[r²SCAN] monoclinic Ba2Ni3Al9 (C2/c): volume per atom = 17.9 Å3/atom